Computed values

Crystal & Space group & System & Theory & Result \\
\hline
orthorhombic VNbHf2O8 & Cmm2 & uniaxially strained by -1% along [100] & PBEsol & lattice constant a 6.610 Å; lattice constant b 6.713 Å; lattice constant c 6.233 Å; density 7.551 g/cm³; mean distance to the nearest neighbour 1.992 Å; shortest distance from O to its first shell of neighbours 1.939 Å \\
MnSnSe3 & R3 & - & MACE-MPA-0 (machine-learned potential) & shear modulus (Hill average) 16.38 GPa; Young's modulus (Hill average) 41.89 GPa; elastic constant C11 65.73 GPa; elastic constant C12 25.38 GPa; elastic constant C13 13.99 GPa; elastic constant C33 50.84 GPa \\